Simulation summary

a-InGaZnO4, O atom (bonded to 2 In, 1 Ga and 1 Zn; 2.80 Å from the defect) at interstitial H (charge +1; as a hydroxyl; nearest metals Zn at 2.5 Å, Ga at 2.5 Å, In at 2.6 Å, Zn at 2.6 Å and In at 2.9 Å)
functional: DFT (r2SCAN)
remark: such values missed their lab check; a learned potential made the glass; includes a lasting rearrangement of the glass
¹⁷O C_Q: 1.89 MHz
quadrupolar asymmetry parameter ηQ: 0.70